otavite (CdCO<sub>3</sub>) / PBE / average electron effective mass: 0.56 m0
trigonal HfSiC<sub>2</sub> (#156) / LDA / average electron effective mass: 0.33 m0